{"compound": "sodium lanthanum disulfide (NaLaS2)", "space_group": "I41/amd, No. 141", "method": "DD-r2SCANH with spin-orbit coupling", "DD-r²SCANH Eg(min. direct) − Eg(fundamental) [eV]": 0.00}
{"compound": "Lu4PbC2Sb", "space_group": "P-6m2", "system": "pair: Pb Sb", "method": "a learned potential, in random cells that it relaxed and DFT didn't", "ordering energy from a machine-learned potential [meV atom⁻¹]": -3}
{"compound": "Rb2AuP", "space_group": "Cmcm, No. 63", "method": "HSE06 with spin-orbit coupling", "computed VBM–CBM gap [eV]": 1.38}
{"compound": "NiAs-type CuSn", "space_group": "P63/mmc, No. 194", "method": "r2SCAN", "300 K resistivity of 8-nm-wide square nanowires calculated with the r²SCAN functional [μΩ-cm]": 17.1}
{"compound": "Mg3Pd3SnSb2", "space_group": "I-4m2", "method": "PBEsol", "crystallographic density Dx [g cm⁻³]": 6.78, "density of states at the Fermi level [per eV per atom]": 0.41}
{"compound": "ordered Zr0.5Ti0.5Ge", "space_group": "Cmcm, No. 63", "method": "a learned potential, Reuss's bound at 300 K, on a structure that the potential relaxed and DFT didn't", "KR (300 K, MLIP) [GPa]": 117.8}
{"compound": "BaGa2SnSe6", "space_group": "P1", "method": "HSE06", "computed VBM–CBM gap [eV]": 2.52, "experiment": "BaGa2SnSe6 (trigonal, R3): band gap = 1.95 eV"}
{"compound": "Sr3Co(CN)3", "space_group": "P63/m, No. 176", "method": "r2SCAN", "crystallographic density Dx [g cm⁻³]": 3.78, "decomposition energy ΔEd (compound minus competing phases) [meV atom⁻¹]": -100, "cohesive energy (E_coh) [eV per atom]": 5.47}
{"compound": "KSrAu2Sb2", "space_group": "P-6m2, No. 187", "method": "PBEsol", "electron-phonon resistivity at 300 K [μΩ-cm]": 32.2}
{"compound": "ScCr3Se4S2", "space_group": "C2/m, No. 12", "method": "r2SCAN+rVV10", "E_f [eV per atom]": -1.13}
{"compound": "LuRuIr2B4", "space_group": "P21/m", "method": "PBEsol", "net transport spin polarization along the majority-spin direction [%]": 0.0, "ratio of the highest to the intermediate plasma energy ħω_p": 1.9}
{"compound": "BaCuSi2P3", "space_group": "P21/m", "method": "r2SCAN+rVV10", "magnetization M [μB/atom]": 0.00}